PBEsol run on PbCl2F (I4/mmm, no. 139) finished: mean electron effective mass = 0.24 electron masses
PBEsol run on Ba2TiPtO6 (Fm-3m) (remark: doubtful) finished: mean electron effective mass = 0.40 electron masses
r²SCAN-L run on Ga2Al2BN5 (R3m, no. 160) finished: mean electron effective mass = 0.30 electron masses
BEEF-vdW run on PbSnZn2Te4 (I-4, no. 82) finished: mean electron effective mass = 0.49 electron masses
PBEsol run on Cs2Ag2ZrS4 (C222, no. 21) (remark: doubtful) finished: mean electron effective mass = 0.55 electron masses
vdW-DF2 run on RbKMg2Sb2 (P4mm) finished: mean electron effective mass = 0.12 electron masses
r²SCAN run on CsSbS2 (R-3m, no. 166) finished: mean electron effective mass = 0.26 electron masses
r²SCAN+D3(BJ) run on Al2SiSe (I-42d, no. 122) finished: mean electron effective mass = 0.35 electron masses
r²SCAN run on MgSnAsP (I212121, no. 24) finished: mean electron effective mass = 0.13 electron masses
EV93 run on Zn3WN4 (I-42m) finished: mean electron effective mass = 0.67 electron masses
r²SCAN run on Al2AsSbO8 (Cmmm) finished: mean electron effective mass = 0.32 electron masses
r²SCAN run on Rb2PoI6 (I4/m) finished: mean electron effective mass = 0.53 electron masses
optB88-vdW run on Rb2K2Na4SeS3 (I4mm, no. 107) finished: mean electron effective mass = 0.28 electron masses
HSE06+D3(BJ) run on Lu2IClBr4 (P1, no. 1) (remark: doubtful) finished: mean electron effective mass = 0.77 electron masses
r²SCAN run on Cs2AuI (Fm-3m, no. 225) finished: mean electron effective mass = 0.40 electron masses
PBEsol run on SrYScTe4 (P2/m) finished: mean electron effective mass = 0.35 electron masses